Simulation summary

With RPBE, we obtain for interstitial C at the Σ27 35.4° asymmetric GB (1 -4 1)/(-11 -4 5) in fcc Ir (148 sites prescreened with a machine-learned potential, this one at rank 76 from the most stable, 1.06 solute atoms per square nanometre) (remark: not checked against measurements; the solute changed the boundary's structure) a solute segregation energy with respect to the most stable solute site in bulk Ir (negative for attraction) of -0.56 eV.